formula & symmetry & system & functional & density of states within about 0.2 eV of the Fermi level [states/eV per atom] \\
\hline
InSn (001) surface & Pmmn & 20.1 Å thick film & HSE & 0.354 \\